Computed values

| Compound | Case | Theory | Remark | C_Q(¹¹⁵In) [MHz] |
|---|---|---|---|---|
| amorphous InGaZnO4 | In atom (bonded to 5 O; 2.72 Å from the defect) at interstitial H (charge -1; as H on metal; nearest metals Zn at 1.6 Å, Zn at 1.8 Å, In at 2.7 Å, In at 2.7 Å and Zn at 3.2 Å) | LAK on r2SCAN geometries | such values missed their lab check, which had only other elements; a learned potential made the glass; usually not the lowest form at this charge; includes a lasting rearrangement of the glass | -189 |